DFT results

GaAl2GeSiAs3(11-20) surface (R3m, No. 160) was studied in r2SCAN, where its NH adsorption energy using the regularized-restored SCAN (r²SCAN) functional equals 0.31 eV, its NH2 adsorption energy using the regularized-restored SCAN (r²SCAN) functional equals -1.05 eV and its NH adsorption energy minus NH2 adsorption energy with the r2SCAN meta-GGA functional equals 1.37 eV.